Simulation summary

Crystal, Case, Method, Remark, Result
clean m-ZrO₂(-111), "reaction InMe3 → InMe2* + Me* (dissociative adsorption), cell area 1.33 nm²", rev-vdW-DF2//r2SCAN+rVV10, not checked against measurements, "binding energy of the reactant to the surface (negative if bound) -1.18 eV; product energy relative to the isolated reactants -1.00 eV; reaction energy referenced to the separated reactants, for the most favorable site found -1.04 eV"
Si(100)-(2×1) passivated with one Cl per dimer atom (two per dimer), "etch step Cl(g) → Cl (on its neighbour Si), with none of the surface's bonds parted (the first reaction of Cl• near the C-Si back bond of (*Si)2(*SiCl)CCl; C in place of the reacting Si atom), 1.18 nm² supercell", HSE06-D3(BJ)//r2SCAN+rVV10 with a CCSD(T) cluster correction, not checked against measurements; without the halogen atom's spin-orbit coupling, "adsorption energy E_ads prior to reaction, with negative values for exothermic adsorption -0.23 eV"
"bare Ge(111), with adatoms and rest atoms (2×2)", "etch step PF3(g) → F (on 1 Ge) + PF2 (on 1 Ge) (PF3 breaking its P-F bond), 1.66 nm² cell", r2SCAN+rVV10, not checked against measurements, adsorption energy ΔE_ads of the unreacted species (more negative = more strongly bound) -0.31 eV; ΔE (separated reactants → product) -0.19 eV
α-cristobalite SiO2(101) with 4.9 single silanols per nm², "reaction O-Ti(OtBu)3* + H2O → O-Ti(OH)(OtBu)2* + tBuOH (co-reactant's ligand exchange; following O-H* + Ti(OtBu)4 → O-Ti(OtBu)3* + tBuOH; the grafted Ti is bonded to one O of the surface), 1.63 nm² cell", HSE06-D3(BJ)//r2SCAN+rVV10 with a ωB97M-V cluster correction, not checked against measurements, "binding energy of the reactant to the surface (negative if bound) -0.75 eV; ΔE_rxn (separated reactants → separated products) 0.28 eV; reaction energy ΔEr before product desorption, referenced to the separated reactants -0.34 eV; energy change on desorption of the product molecule (adsorbed → gas) 0.62 eV"
"Si₀.₅Ge₀.₅(100) with dimer Si sites terminated by OH and dimer Ge sites by H, in a side-to-side alternating pattern along the row", "reaction O-H* + ZnEt2 → O-ZnEt* + C2H6 (first ligand exchange), 1.22 nm² supercell", HSE06-D3(BJ)//r2SCAN+rVV10, not checked against measurements; one random arrangement of the alloy, "E_ads of the unreacted molecule (negative = bound) -0.85 eV; ΔE_rxn from the separated reactants to the separated products -1.46 eV; energy of the adsorbed products relative to the separated reactants, before desorption -1.72 eV; energy needed to release the adsorbed product into the gas phase 0.26 eV"
β-Si3N4(0001) with 6.0 NH2 and 6.0 NH per nm², "reaction N-H* + Nb(OEt)5 → N-Nb(OEt)4* + EtOH (first ligand exchange), 1.50 nm² cell", r2SCAN+rVV10, not checked against measurements, "binding energy of the reactant to the surface (negative if bound) -1.37 eV; ΔE_rxn (separated reactants → separated products) -0.11 eV; E(separated products) − E(separated reactants) at the best site found -0.20 eV; reaction energy ΔEr before product desorption, referenced to the separated reactants -0.70 eV; energy change on desorption of the product molecule (adsorbed → gas) 0.59 eV"
Cl-treated α-Al₂O₃(0001) with 5.1 terminal Cl and 5.1 μ-OH per nm², "reaction O-H* + Ta(NMe2)5 → O-Ta(NMe2)4* + HNMe2 (first ligand exchange), 1.37 nm² supercell", rev-vdW-DF2//r2SCAN+rVV10, not checked against measurements, "E_ads of the unreacted molecule (negative = bound) -0.46 eV; energy of the separated products relative to the separated reactants, at the best site found 0.53 eV"
hydroxylated wurtzite ZnO(0001) with 5.6 bridging OH/nm², "reaction OH* + tBuOH → OtBu* + H2O (surface group's replacement), 1.08 nm² supercell", RPBE//r2SCAN+rVV10, not checked against measurements; the polar slab has an unscreened field, "E_ads of the unreacted molecule (negative = bound) -0.07 eV; energy of the separated products relative to the separated reactants, at the best site found 0.50 eV"